Computed values

With DFT-PBEsol, we obtain for trigonal GeTi<sub>2</sub>C<sub>2</sub>Sn [P3m1, #156] (remark: doubtful: it includes the strain energy of another functional's geometry) an E<sub>f</sub> of 0.22 eV/atom.
Calculations on hexagonal ordered Na<sub>0.5</sub>Li<sub>0.5</sub>S [P6<sub>3</sub>/mmc, #194] with HSE06@PBE yield a calculated minimum direct energy gap of 2.512 eV.